{"formula": "α-cristobalite SiO2(101) with 4.9 single silanols per nm²", "case": "band of the O-H stretch of hydrogen-bonded OH bonded to Si (one mode per cell) at the reacting site after the step O-SiMe3* + MgCp2 → O-Mg(C5H5)* + Si(C5H5)Me3 (earlier: SiMe3(NMe2) binds at O-H and loses NMe2 as HNMe2), 1.6 nm² cell", "xc": "PBEsol", "remark": "such values missed their lab check in r2SCAN+rVV10; the product may have lower forms", "harmonic wavenumber [cm^-1]": 3259}